DFT results

HgAlGaSe$_2$ (C2/m, #12) / HSE06 (remark: doubtful: it includes the strain energy of another functional's geometry) / energy relative to the composition-weighted average of HgGa$_2$Se$_2$ and HgAl$_2$Se$_2$ in their C2/m forms: -13.42 meV per atom